Computed values

Formula  Symmetry  Case  Theory  Remark  Result
dangling bond on a Ga atom back-bonded to two As and one O, near the interface between Al2O3 and In0.5Ga0.5As(001) terminated by cations  -  0.5 Å into the In0.5Ga0.5As from interface 1, the upper cation-terminated (001) face of In0.5Ga0.5As against Al2O3, total charge 0, reaction: Ga-H → bare Ga + H on a nearby anion  RPBE  one path at one site in one model; not checked against measurements  forward activation energy 1.14 eV; activation energy of the reverse reaction 0.26 eV; reaction energy 0.88 eV
amorphous Ga-Zn-O with Ga:Zn = 1:2  -  O atom (neighbours Ga at 1.94 Å (which has 4 O), Zn at 1.99 Å (4 O), Zn at 2.04 Å (3 O), Ga at 2.10 Å (5 O); 2.61 Å from the defect) at interstitial H (charge -1; as H on metal; nearest metals Zn at 1.6 Å, Zn at 1.7 Å, Ga at 2.5 Å, Zn at 2.9 Å and Zn at 2.9 Å)  DFT (r2SCAN)  such values missed their lab check; a learned potential made the glass; usually not the lowest form at this charge; includes a lasting rearrangement of the glass  C_Q (e²qQ/h) of ¹⁷O -2.38 MHz; asymmetry parameter of the nuclear quadrupole interaction 0.24
amorphous In-Zn-O with In:Zn = 2:1  -  Zn atom (bonded to 4 O; 3.09 Å from the defect) at an O vacancy (charge 0; the missing O was bonded to 3 In; nearest metals In at 1.9 Å, In at 2.0 Å, In at 2.5 Å, Zn at 3.0 Å and Zn at 3.1 Å)  DFT (r2SCAN)  such values missed their lab check; a learned potential made the glass  C_Q (e²qQ/h) of ⁶⁷Zn 26.4 MHz; asymmetry parameter of the nuclear quadrupole interaction 0.38
the reaction MoH2(cyclo[CCHCHCHCH])(Cp)* → MoH2(Cp)* + cyclo[CCHCHCHCH]* on Mo/Si-terminated tetragonal MoSi2(110)  -  -  rev-vdW-DF2  -  r(Mo···C) of the scissile bond in the transition structure 3.23 Å; imaginary frequency of the transition state (magnitude, rigid slab) 70 1/cm; q_Bader(ads) at the TS -1.57 e; change in forward activation energy on including zero-point energy -0.07 eV
α-cristobalite SiO2(101) with 4.9 single silanols per nm²  -  reaction O-AlH2(NMe3)* + NH3 → O-AlH(NH2)(NMe3)* + H2 (co-reactant's ligand exchange; following O-H* + AlH3(NMe3) → O-AlH2(NMe3)* + H2; the grafted Al is bonded to one O of the surface), 1.63 nm² cell  transition-state theory on HSE06-D3(BJ)//r2SCAN+rVV10  r2SCAN+rVV10 missed its lab check on barriers; a barrierless path may exist  lg(k/s⁻¹) for passage over the barrier from the adsorbed state at 300 °C 8.2; lg(k/s⁻¹) for passage over the barrier from the adsorbed state at 400 °C 8.7
amorphous phase of In-Ga-Zn-O with 5:1:6 cation stoichiometry  -  Zn atom (bonded to 4 O; 3.32 Å from the defect) at an O vacancy (charge 0; the missing O was bonded to 2 In and 2 Zn; nearest metals In at 1.6 Å, In at 1.9 Å, Zn at 2.3 Å, Zn at 2.7 Å and Zn at 2.9 Å)  LAK on r2SCAN geometries  such values missed their lab check; a learned potential made the glass  C_Q (e²qQ/h) of ⁶⁷Zn -19.1 MHz
gaseous La(OEt)3  -  name: triethoxolanthanum  binary-encounter-Bethe (BEB) theory on Hartree-Fock orbitals with an ωB97M-V threshold  not checked against measurements  kiz (Maxwellian, Te = 2 eV) 6.1e-16 m³/s; kiz (Maxwellian, Te = 3 eV) 4.9e-15 m³/s; kiz (Maxwellian, Te = 5 eV) 3.2e-14 m³/s; kiz (Maxwellian, Te = 10 eV) 1.7e-13 m³/s
(001) germanium with a nitrided GeO2 dielectric  -  Ge atom (bonded to 1 F at 1.75 Å and 3 Ge at 2.40 to 2.44 Å; bonded to the added F; 1.1 Å into the Ge from the interface) at a Ge dangling bond (backed by three Ge) with added F (charge 0; 0.7 Å into the Ge from the interface) in a stack  r2SCAN ΔSCF on HSE06 geometries  atoms' shifts narrowly missed their lab check; one small model of the interface  Ge 2p core-level shift relative to the mean binding energy inside defect-free Ge 0.58 eV
amorphous Ga-Zn-O with Ga:Zn = 5:1  -  Ga atom (bonded to 4 O; 3.37 Å from the defect) at an O vacancy (charge +2; the missing O was bonded to 3 Ga; nearest metals Ga at 2.0 Å, Ga at 2.1 Å, Ga at 2.7 Å, Ga at 2.7 Å and Zn at 3.2 Å)  LAK on r2SCAN geometries  such values missed their lab check; a learned potential made the glass  NQCC C_Q for Ga-71 16.7 MHz
gas-phase dissociation Sc(NH2)(NEtMe)2 → Sc(NH2)(NEtMe) + NEtMe  -  -  r2SCAN-D4//ωB97X-D3(BJ)  not checked against measurements  dissociation energy at 0 K 3.51 eV
diamond-cubic germanium  -  nitrogen–boron complex (N_Ge–B_Ge), total spin moment of 0 μB in the 0 charge state and 1 μB in the -1 charge state  r2SCAN + one-dimensional multiphonon theory with HSE06 coupling  the pair isn't bound at some charges; from an extrapolated curve; other routes probably dominate; such values missed their lab check badly, and real capture can be far faster  direct MPE electron capture cross section at 300 K (initial charge 0) 1.8e-14 cm²; direct multiphonon hole capture cross-section at 300 K, charge state -1 5.6e-17 cm²
clean Cu(100)  -  ordered monolayer of the alcohol C4H10O (R-OH → RO* + ½ H2, R = butyl), 5.26 molecules per square nanometre, with 2 in the computational cell  rev-vdW-DF2  -  gauche defect count of the molecular tails 0 per cell; ⟨N_bonds⟩ (molecule–surface) 3 per molecule; average distance from the adsorbate's O to the surface Cu atoms it is bonded to 2.10 Å
Hf(NMe2)4 adsorbed on bare monoclinic ZrO2(001)  -  intact molecule, surface coverage 0.93 nm^-2  r2SCAN+rVV10  not checked against measurements; partly dissociated, with a bond stretched by over 18%; the clean slab may have lower forms  E_slab+ads − E_slab − E_ads,free -4.70 eV
gas-phase dissociative ionization e⁻ + CoCp(CO)(CNMe) → CoCp(CNMe) + CO⁺ + 2 e⁻  -  CNMe: methyl isocyanide  PBE0-D3(BJ)//ωB97X-D3(BJ)  not checked against measurements  Eth (thermochemical, 0 K) 15.30 eV
GaAlAs2 (space group P-4m2) in which Cd replaces 6.25% of the Al atoms (6.8×10²⁰ cm⁻³)  -  ordered alloy phase, periodic dopants in the neutral charge state, undoped r2SCAN lattice vectors, spin-orbit effects omitted  HSE06 on r2SCAN geometries  this method missed its lab check  BM shift (undoped host, RBA, same hole density p) 0.254 eV; Drude effective mass for an equal density of holes in the rigid bands of the undoped host 0.470 m₀; unscreened plasma frequency ħω_p (rigid-band model of the undoped host, same hole density) 1.42 eV
(-111)-oriented hydroxylated monoclinic HfO2 with 2.3 terminal and 2.3 bridging OH per nm², after 4.6 per nm² of its OH were swapped for F  -  one impact of a neutral 50 eV Ar atom, normal incidence at 0 K, aimed 0.1 Å off the highest Hf, the path missing an F 0.6 Å above the top by 1.88 Å and an Hf 0.4 Å below the top by 0.10 Å, when the force on the projectile is largest  DFT (r2SCAN)  not checked against measurements; the pseudopotentials make the closest collision's repulsion too high; one trajectory, not a mean  potential energy relative to the slab at rest and the projectile at infinity 41.54 eV
subsurface interstitial P under the Si-terminated PtSi(011) surface  -  axes b < a < c, 1.3 P atoms/nm², most stable site up to 2.37 Å deep  RPBE on rescaled rev-vdW-DF2 geometries  the same calculation in rev-vdW-DF2 missed its lab check on pure metals; metastable, as a structure with a displaced host atom lies over 1 eV lower  incorporation energy of P with μ_P = E(PH3) − 3/2 E(H2) (gas-phase molecules, negative when exothermic) 2.54 eV; E − E(P on surface) 2.52 eV
B1 magnesium oxide  -  titanium–nitrogen complex (Ti_Mg–N_O), charge -1, spin 1, about C2 symmetry, nucleus: Ti with 1 N at 2.08 Å and 5 O at 2.19 to 2.20 Å, part of the defect and with the most spin  hybrid DFT (HSE06)  transition-metal guests' couplings missed their lab check; much of the isotropic part may be the PAW potential's error; the orbital term is left out, and may be large  ⁴⁷Ti Fermi contact term a_iso 38.5 MHz
amorphous In-Zn-O with In:Zn = 1:5  -  O atom (bonded to 4 Zn; 3.19 Å from the defect) at an O vacancy holding two H (charge +2; as one H on metal and a hydroxyl; the missing O was bonded to 2 In and 2 Zn; nearest metals Zn at 1.9 Å, Zn at 1.9 Å, In at 2.6 Å, In at 2.9 Å and Zn at 3.3 Å)  HSE06 on r2SCAN geometries  such values missed their lab check; a learned potential made the glass  C_Q (e²qQ/h) of ¹⁷O -1.03 MHz
dangling bond on a Si atom bonded to three O atoms, near the interface of nitrided SiO2 on Si0.75Ge0.25(110) strained to Si  -  6.1 Å into the amorphous SiO2 from interface 1, total charge 0, reaction: Si• + HF → Si-F + H  DFT (r2SCAN)  one path at one site in one model; the released atom ends up bonded, not free; not checked against measurements  activation energy of the reverse reaction 2.60 eV
Rh (rhodium)  #225  Ta randomly substituted for Rh, 5.8 defects per 100 lattice sites  r2SCAN on PBEsol geometries  -  approximate Rh share of the projected DOS at the Fermi level 98 %; approximate Ta share of the projected DOS at the Fermi level 2 %
O interstitial at the a-SiO2/a-InGaZnO4 interface, structural model 2  -  within amorphous SiO2, 1.9 Å off interface 2, attached to 1 O in charge state q = +1, to 1 In and 1 Si in charge state q = -2  TASK  one site in one model; the same calculation in HSE06 missed its lab check  ε(+1/0) − E_VBM, a-InGaZnO4 0.64 eV
amorphous phase of In-Ga-Zn-O with 3:1:2 cation stoichiometry  -  Zn atom (neighbours O at 1.91, 1.95 and 2.07 Å; H at 1.65 Å; nearest metal Zn at 2.72 Å; 1.65 Å from the defect) at an O vacancy with one H 2.8 Å away (charge -1; as H on metal; the missing O was bonded to 2 In, 1 Ga and 1 Zn; the metals nearest to the vacant site are In at 1.5 Å, In at 2.1 Å, Zn at 2.2 Å, Ga at 2.2 Å and Ga at 3.4 Å)  r2SCAN ΔSCF  not checked against measurements; a learned potential made the glass; metals trap two of the electrons, and in HSE06 such forms are almost never as stable as charge +1; without the cell's charged background, about 0.2 eV higher per unit of positive charge  Zn 2p XPS binding energy shift vs. the mean over Zn atoms in the defect-free film -0.44 eV
wurtzite GaN  P63mc  Ge on Ga's site next to a vacancy of N, charge +1, spin 1/2, about C3v symmetry, nucleus: Ga with 4 N at 1.94 to 1.97 Å, 3.18 Å from the atom with the most spin, mean of 6 alike  DD-PBE0 on HSE06 geometries  the isotropic part lacks core polarization  isotropic hyperfine parameter a(⁶⁹Ga) -8.82 MHz; ⁶⁹Ga anisotropic hyperfine parameter b (A∥ = a + 2b) -0.36 MHz
amorphous phase of In-Ga-Zn-O with 1:1:2 cation stoichiometry  -  O atom (bonded to 1 In and 2 Zn; 2.78 Å from the defect) at an O vacancy holding one H (charge -1; as H on metal; the missing O was bonded to 2 Ga and 1 Zn; nearest metals Ga at 1.5 Å, Ga at 1.7 Å, Zn at 2.1 Å, Zn at 3.2 Å and Zn at 3.4 Å)  HSE06 on r2SCAN geometries  such values missed their lab check; a learned potential made the glass; metals trap two of the electrons, and in HSE06 such forms are almost never as stable as charge +1  C_Q (e²qQ/h) of ¹⁷O 4.10 MHz
fluorinated monoclinic HfO2(-111), with 18.3 F per nm²  -  reaction Hf(C2H5)4* → Hf vacancy + Hf(C2H5)4(g) at a top Hf atom (originally bonded to 6 F; already out on the surface, 6.3 Å from its lattice site), in a rebuilt form of the surface, 1.31 nm² cell  rev-vdW-DF2//r2SCAN+rVV10  not checked against measurements; includes a rearrangement of the surface; the surface has many rebuilt forms, and lower ones may exist; the surface is metastable, as it has a lower form  E_des(etch product) 1.51 eV
clean β-Ga2O3(010) surface  -  etch step (*F)(*O)2(*OH)GaF2 → the surface without it + GaF3(g) (GaF3 leaving; once the site has reacted with 3 HF), computational cell spanning 1.37 nm² in the surface plane  r2SCAN+rVV10  it's only for a move to another site; the saddle may be that of another motion; the surface is metastable, as it has a lower form  Ga-O distance at the transition state (a bond that the reaction breaks, shortest of 3) 2.87 Å; Ga-O distance at the transition state (a bond that the reaction breaks, longest of 3) 4.45 Å; F-Ga bond length at the saddle point, shorter of two broken bonds 3.06 Å; transition-state F-Ga bond length, longer of the two bonds broken 4.04 Å
amorphous phase of In-Ga-Zn-O with 10:1:1 cation stoichiometry  -  O atom (bonded to 4 In at 2.12 to 2.31 Å), undefected host, quenched structure no. 5  DFT (r2SCAN)  such values missed their lab check; a learned potential made the glass  C_Q (e²qQ/h) of ¹⁷O 2.42 MHz; asymmetry parameter of the nuclear quadrupole interaction 0.55
amorphous phase of In-Ga-Zn-O with 4:1:1 cation stoichiometry  -  In atom (bonded to 6 O; 3.22 Å from the defect) at an O vacancy holding two H (charge +2; as one H on metal and a hydroxyl; the missing O was bonded to 3 In and 1 Zn; nearest metals In at 2.1 Å, In at 2.3 Å, Zn at 2.3 Å, In at 2.6 Å and Ga at 3.3 Å)  DFT (r2SCAN)  not checked against measurements; a learned potential made the glass; without the cell's charged background, about 0.2 eV higher per unit of positive charge; with the core hole its sign may differ  In 1s XPS binding energy shift (initial-state approximation) referenced to the mean of all In sites in the defect-free film 0.33 eV; In 1s binding energy shift in the initial-state approximation, relative to the same atom without the defect 0.11 eV
post-reactive complex in the gas-phase reaction of TaH3Cl2 with H2 to give TaH4Cl and HCl  -  multiplicity: singlet  PBE0-D3(BJ)//ωB97X-D3(BJ)  not checked against measurements  relative enthalpy at 298 K (vs. separated reactants) 155.8 kJ mol⁻¹
B4 zinc oxide  -  vacancy–gallium complex (V_Zn–Ga_Zn), global-minimum configuration found for each charge state  DFT (r2SCAN)  not checked against measurements  P_min (q = -1, EF at VBM), lowest principal value of the elastic dipole tensor Pij (P > 0 for expansion) -1.5 eV; intermediate principal value of the elastic dipole tensor (positive = expansive) for charge state -1, Fermi level at the VBM -0.6 eV; P1 in the -1 charge state for EF = Ev (elastic dipole principal values ordered P1 ≥ P2 ≥ P3, positive for dilatation of the crystal) -0.3 eV
Ge diffusion along the Σ11 [1-10] symmetric tilt boundary with a (113) boundary plane in fcc Ir  -  -  RPBE  the same calculation in r2SCAN missed its lab check  relative stability of substitutional Ge (energy above the lowest-energy Ge state there) 0.00 eV; energy of substitutional Ge paired with an Ir-site vacancy, relative to the lowest-energy Ge state there 0.95 eV